When the (11-20) surface of Al4P2AsSb in R3m, rhombohedral (10.0 Å film) is calculated with PBEsol, the surface energy is 0.73 J/m².

We ran r2SCAN on the (110) surface of Sn4PbSe5 in I4/mmm, tetragonal (9.0 Å film) and found that its surface energy is 0.21 J/m².

We ran PBEsol on the (110) surface of rock-salt PbTe in Fm-3m (13.7 Å film) and found that its surface energy is 0.35 J/m².

When the (11-20) surface of HgCdSTe in R3m, rhombohedral (6.5 Å film) is calculated with PBEsol, the surface energy is 0.23 J/m².

When the (11-20) surface of MgGaInO4 in R3m, rhombohedral (8.3 Å film) is calculated with MACE-MPA-0 (machine-learned potential), the surface energy is 1.08 J/m².

We ran MEAM (force field) on the (010) surface of MnFe2 in Cmmm (6.0 Å film) and found that its surface energy is 2.06 J/m².

We ran PBE on the (010) surface of NiTiGe in Pnma, orthorhombic (3.8 Å film) and found that its surface energy is 1.81 J/m².

When the (110) surface of InSb-I (14.1 Å film) is calculated with PET-MAD-S 1.6 (machine-learned potential), the surface energy is 0.47 J/m².

We ran PBE on the (11-20) surface of YKS2 in R-3m, rhombohedral (4.1 Å film) and found that its surface energy is 0.48 J/m².

We ran SevenNet-0 (machine-learned potential) on the (100) surface of IrHfSi2 in Pmn2_1, orthorhombic (6.1 Å film) and found that its surface energy is 1.06 J/m².

When the (110) surface of RuReTi2 in Fm-3m, cubic (4.4 Å film) is calculated with PET-OMat-S (machine-learned potential), the surface energy is 2.54 J/m².

When the (100) surface of Ga2Ta3 in P4/mbm, tetragonal (10.3 Å film) is calculated with PET-MAD-S 1.6 (machine-learned potential), the surface energy is 2.91 J/m².

We ran PBEsol on the (110) surface of γ-CuBr in F-43m, cubic (7.9 Å film) and found that its surface energy is 0.06 J/m².

We ran PBE on the (11-20) surface of ZnLi2Si3 in P3m1, trigonal (6.1 Å film) and found that its surface energy is 0.76 J/m².

We ran PBEsol on the (100) surface of SnO2 in I4/m (5.3 Å film) and found that its surface energy is 0.96 J/m².

We ran r2SCAN on the (110) surface of Ni3Co2Fe in P4mm, tetragonal (3.5 Å film) (remark: doubtful: it includes the strain energy of another functional's geometry) and found that its surface energy is 2.45 J/m².

When the (110) surface of Pd in Fm-3m (16.4 Å film) is calculated with SevenNet-0 (machine-learned potential), the surface energy is 1.39 J/m². In experiments on Pd (fcc, Fm-3m), the mean surface energy is 2.1 J/m².

When the (110) surface of rock salt CaTe in Fm-3m, cubic (11.1 Å film) is calculated with PET-OMat-S (machine-learned potential), the surface energy is 0.61 J/m².

We ran MACE-MPA-0 (machine-learned potential) on the (001) surface of FeSi-type MnSi (9.0 Å film) and found that its surface energy is 1.97 J/m².

When the (110) surface of SnPd2Li in Fm-3m, cubic (6.6 Å film) is calculated with PBEsol, the surface energy is 1.07 J/m².

When the (010) surface of CuAuSb in Pmm2, orthorhombic (6.3 Å film) is calculated with PBEsol, the surface energy is 0.79 J/m².

We ran PET-OMat-S+D3(BJ) (machine-learned potential) on the (100) surface of ZnHg4Te5 in Imm2, orthorhombic (9.0 Å film) and found that its surface energy is 0.28 J/m².

We ran PET-OMat-S (machine-learned potential) on the (100) surface of permingeatite (Cu3SbSe4) (11.3 Å film) (remark: doubtful: the cell's symmetry or starting geometry may have kept it from a lower structure) and found that its surface energy is 0.67 J/m².

We ran PW91 on the (10-10) surface of ZrTi2N3 in P-3m1 (5.3 Å film) (remark: doubtful: it includes the strain energy of another functional's geometry) and found that its surface energy is 2.82 J/m².